Simulation summary

[PBEsol molecular dynamics] reconstructed bare β-Si3N4(0001), one impact of a neutral 5 eV H atom, perpendicular impact, aimed 1.78 Å laterally from a N atom lying 0.8 Å beneath the top and 0.46 Å from a Si atom 1.9 Å beneath the top, 0 K slab (remark: not checked against measurements; one trajectory, not a mean): number of target bonds broken and not re-formed = 0.00